DFT results

crystal  symmetry  system  method  remark  result
tetragonal CaO9Sr2Ti3  P4/mmm, No. 123  -  AM05  doubtful  hole effective mass (harmonic mean over directions) 1.123 mₑ
orthorhombic ordered AlP0.25As0.75  Pmm2, No. 25  (001) plane strained biaxially by +2%  DFT (PBEsol)  -  hole effective mass (harmonic mean over directions) 0.251 mₑ; energy difference ΔE with respect to the unstrained lattice 5.871 meV per atom; average in-plane stress (tensile positive) 2.096 GPa